First-principles data

PBEsol gives In2AlBO6 (R32) (remark: doubtful: it includes the strain energy of another functional's geometry) a mixing energy relative to InBO3 and InAlO3 in the R-3c structure of 70.06 meV atom⁻¹.